With DFT (r2SCAN), we obtain for Sc4Si3GeO14 (space group Pm) a mean distance d_avg of the 7 nearest atoms from the Sc site of 2.216 Å.